r²SCAN predicts that a (110)-oriented surface of Al2 Sc3 Zn1 (space group P4/mmm) (slab thickness = 9.3 Å) (remark: doubtful: the cells may differ in a second way, such as a distortion that only some of them made, so their differences needn't come from the stated change) has a work function Φ of 3.72 eV.